According to r²SCAN with spin–orbit coupling, n-type conduction in Ag₃SO₄F (space group P-43m) has a Seebeck coefficient at 300 K and a carrier concentration of 1e+18 cm⁻³ of -386 μV K⁻¹, a Seebeck coefficient at 300 K and a carrier concentration of 1e+19 cm⁻³ of -197 μV K⁻¹ and a Seebeck coefficient at 300 K and a carrier concentration of 1e+20 cm⁻³ of -60 μV K⁻¹.
According to HSE06 with spin–orbit coupling, holes in ordered Mg₀.₅Hg₀.₅Se (space group Cm) has a Seebeck coefficient at 300 K and a carrier concentration of 1e+18 cm⁻³ of 473 μV K⁻¹, a Seebeck coefficient at 300 K and a carrier concentration of 1e+19 cm⁻³ of 283 μV K⁻¹, a Seebeck coefficient at 300 K and a carrier concentration of 1e+20 cm⁻³ of 136 μV K⁻¹ and a Seebeck coefficient at 300 K and a carrier concentration of 1e+21 cm⁻³ of 52 μV K⁻¹.
At the r²SCAN with spin–orbit coupling level, holes in SrP2O6 (space group P21/c) (remark: The holes are so heavy that they may hop rather than move in bands, which the calculation assumes) shows a Seebeck coefficient at 300 K and a carrier concentration of 1e+18 cm⁻³ of 742 μV K⁻¹, a Seebeck coefficient at 300 K and a carrier concentration of 1e+19 cm⁻³ of 544 μV K⁻¹, a Seebeck coefficient at 300 K and a carrier concentration of 1e+20 cm⁻³ of 346 μV K⁻¹ and a Seebeck coefficient at 300 K and a carrier concentration of 1e+21 cm⁻³ of 154 μV K⁻¹.
At the HSE06 with spin–orbit coupling level, holes in trirutile lithium hexafluorotitanate shows a Seebeck coefficient at 300 K and a carrier concentration of 1e+18 cm⁻³ of 657 μV K⁻¹, a Seebeck coefficient at 300 K and a carrier concentration of 1e+19 cm⁻³ of 459 μV K⁻¹, a Seebeck coefficient at 300 K and a carrier concentration of 1e+20 cm⁻³ of 264 μV K⁻¹ and a Seebeck coefficient at 300 K and a carrier concentration of 1e+21 cm⁻³ of 98 μV K⁻¹.
At the r²SCAN with spin–orbit coupling level, holes in In₂Pt₃ (space group P6₃/mmc) (remark: The undoped crystal's own electrons and holes change the coefficient by 10 μV/K or more up to 10²¹ per cm³ at 300 K, up to 10²¹ at 600 K and up to 10²¹ at 900 K, and the second set's often at heavier doping and lower temperature too. Those values, of which some even have their sign reversed, hang on the overlap, and on giving electrons and holes the same relaxation time) shows a Seebeck coefficient at 300 K and a carrier concentration of 1e+18 cm⁻³ of 3 μV K⁻¹, a Seebeck coefficient at 300 K and a carrier concentration of 1e+19 cm⁻³ of 3 μV K⁻¹, a Seebeck coefficient at 300 K and a carrier concentration of 1e+20 cm⁻³ of 6 μV K⁻¹ and a Seebeck coefficient at 300 K and a carrier concentration of 1e+21 cm⁻³ of 16 μV K⁻¹.
At the r²SCAN with spin–orbit coupling level, n-type conduction in ZrSe₅ (space group Cmcm) (remark: The undoped crystal's own electrons and holes change the coefficient by 10 μV/K or more up to 10¹⁸ per cm³ at 300 K, up to 10¹⁹ at 600 K and up to 10²⁰ at 900 K, and the second set's often at heavier doping and lower temperature too. Those values hang on the gap, and on giving electrons and holes the same relaxation time. r2SCAN usually makes a gap too narrow. HSE06 gives these bands a gap of 0.19 eV) shows a Seebeck coefficient at 300 K and a carrier concentration of 1e+18 cm⁻³ of -218 μV K⁻¹, a Seebeck coefficient at 300 K and a carrier concentration of 1e+19 cm⁻³ of -209 μV K⁻¹, a Seebeck coefficient at 300 K and a carrier concentration of 1e+20 cm⁻³ of -75 μV K⁻¹ and a Seebeck coefficient at 300 K and a carrier concentration of 1e+21 cm⁻³ of -16 μV K⁻¹.
At the r²SCAN with spin–orbit coupling level, holes in TlLu₃C (space group Pm-3m) (remark: The undoped crystal's own electrons and holes change the coefficient by 10 μV/K or more up to 10²⁰ per cm³ at 300 K, up to 10²⁰ at 600 K and up to 10²¹ at 900 K, and the second set's often at heavier doping and lower temperature too. Those values, of which some even have their sign reversed, hang on the overlap, and on giving electrons and holes the same relaxation time. r2SCAN can close a real gap. HSE06 gives these bands no gap) shows a Seebeck coefficient at 300 K and a carrier concentration of 1e+18 cm⁻³ of -64 μV K⁻¹, a Seebeck coefficient at 300 K and a carrier concentration of 1e+19 cm⁻³ of -59 μV K⁻¹, a Seebeck coefficient at 300 K and a carrier concentration of 1e+20 cm⁻³ of 24 μV K⁻¹ and a Seebeck coefficient at 300 K and a carrier concentration of 1e+21 cm⁻³ of 57 μV K⁻¹.
According to HSE06 with spin–orbit coupling, n-type conduction in yttrium carbodiimide (space group R-3c) has a Seebeck coefficient at 300 K and a carrier concentration of 1e+18 cm⁻³ of -681 μV K⁻¹, a Seebeck coefficient at 300 K and a carrier concentration of 1e+19 cm⁻³ of -483 μV K⁻¹, a Seebeck coefficient at 300 K and a carrier concentration of 1e+20 cm⁻³ of -287 μV K⁻¹ and a Seebeck coefficient at 300 K and a carrier concentration of 1e+21 cm⁻³ of -113 μV K⁻¹.